DFT results

Within ωB97M-V//ωB97X-D3(BJ), gaseous NiH(acac) (acac: acetylacetonate) (remark: the singlet is spin-contaminated, so the true gap may be twice this) is found to have a singlet–triplet splitting E(S) − E(T) of 28.2 kJ mol⁻¹.
Within ωB97M-V//ωB97X-D3(BJ), gaseous NiO(CO)3 (remark: the singlet is spin-contaminated, so the true gap may be twice this; a species has a lower, rearranged form) is found to have a singlet–triplet splitting E(S) − E(T) of 33.1 kJ mol⁻¹.
gaseous MoH3Cp was studied in ωB97M-V//ωB97X-D3(BJ), where its singlet–triplet splitting E(S) − E(T) equals 10.3 kJ mol⁻¹.
Within ωB97M-V//ωB97X-D3(BJ), gaseous Mo(OH)2Cl2 (remark: the singlet is spin-contaminated, so the true gap may be twice this) is found to have a singlet–triplet splitting E(S) − E(T) of 36.2 kJ mol⁻¹.
gaseous MoClI3 was studied in r2SCAN-D4//ωB97X-D3(BJ) (remark: the singlet is spin-contaminated, so the true gap may be twice this), where its singlet–triplet splitting E(S) − E(T) equals 40.0 kJ mol⁻¹.
gaseous Co(OC6H5)(CO)2 was studied in PW6B95-D3(BJ)//ωB97X-D3(BJ) (remark: a ground state's spin is unsure), where its singlet–triplet splitting E(S) − E(T) equals 7.8 kJ mol⁻¹.
gaseous Mo(CH3O)Cl3 was studied in ωB97M-V//ωB97X-D3(BJ) (remark: the singlet is spin-contaminated, so the true gap may be twice this), where its singlet–triplet splitting E(S) − E(T) equals 34.9 kJ mol⁻¹.
gaseous Co(acac)(cod) (acac: acetylacetonato, cod: 1,5-cyclooctadiene) was studied in r2SCAN-D4//PBE0-D3(BJ) (remark: a ground state's spin is unsure), where its relative energy of the singlet state with respect to the triplet equals -14.5 kJ mol⁻¹.
gaseous Mo(CH3CH(CH3)O)Cl3 was studied in PW6B95-D3(BJ)//ωB97X-D3(BJ) (remark: the singlet is spin-contaminated, so the true gap may be twice this), where its singlet–triplet splitting E(S) − E(T) equals 31.9 kJ mol⁻¹.
gaseous Mo(OHCH2O)(OH)F2 was studied in r2SCAN-D4//ωB97X-D3(BJ) (remark: the singlet is spin-contaminated, so the true gap may be twice this), where its singlet–triplet splitting E(S) − E(T) equals 42.9 kJ mol⁻¹.
gaseous Mo(SiH3O)2Br2 was studied in PBE0-D3(BJ)//ωB97X-D3(BJ) (remark: the singlet is spin-contaminated, so the true gap may be twice this), where its singlet–triplet splitting E(S) − E(T) equals 33.1 kJ mol⁻¹.
Within ωB97M-V//ωB97X-D3(BJ), gaseous Mo(OH)2Br2 (remark: the singlet is spin-contaminated, so the true gap may be twice this) is found to have a singlet–triplet splitting E(S) − E(T) of 36.2 kJ mol⁻¹.
gaseous Mo(HCOO)(OH)I2 was studied in PBE0-D3(BJ)//ωB97X-D3(BJ) (remark: the singlet is spin-contaminated, so the true gap may be twice this), where its singlet–triplet splitting E(S) − E(T) equals 34.9 kJ mol⁻¹.
gaseous MoOI2 was studied in r2SCAN-D4//ωB97X-D3(BJ) (remark: the singlet is spin-contaminated, so the true gap may be twice this), where its singlet–triplet splitting E(S) − E(T) equals 24.1 kJ mol⁻¹.
Within ωB97M-V//ωB97X-D3(BJ), gaseous RhOCl(CO)2 (remark: the singlet is spin-contaminated, so the true gap may be twice this) is found to have a singlet–triplet splitting E(S) − E(T) of 29.0 kJ mol⁻¹.
Within PBE0-D3(BJ)//ωB97X-D3(BJ), gaseous RhF5 (remark: the singlet is spin-contaminated, so the true gap may be twice this) is found to have a singlet–triplet splitting E(S) − E(T) of 24.0 kJ mol⁻¹.